DFT results

amorphous In-Ga oxide (In:Ga = 2:1), In atom (neighbours O at 2.11, 2.13, 2.13 and 2.19 Å; nearest metal In at 3.25 Å; 2.06 Å from the defect) with the most spin in its sphere at an O vacancy (charge +1; the missing O was bonded to 4 In; nearest metals In at 2.1 Å, In at 2.1 Å, In at 2.4 Å, In at 2.4 Å and Ga at 3.8 Å) by LAK on r2SCAN geometries (remark: a learned potential made the glass; it may ionize in a larger cell) => local s spin magnetization inside the PAW sphere 0.061 electrons, p-projected spin density integrated over the atomic PAW sphere 0.047 electrons, d component of the site-projected spin magnetisation (PAW sphere) 0.009 electrons